Calculated properties

According to HSEsol, cubic HfV2O7 (Pa-3, no. 205) has a computed largest spacing between adjacent energy levels near the Fermi level of 4.246 eV and a computed energy gap between occupied and unoccupied states of 4.246 eV.